Simulation summary

compound & space group & theory & remark & excess enthalpy over a mechanical mixture of Cm MgZn2O3 and Cm MgCd2O3 [meV atom⁻¹] \\
\hline
MgZnCdO3 & Cm & HSEsol & doubtful: it includes the strain energy of another functional's geometry & 1.607 \\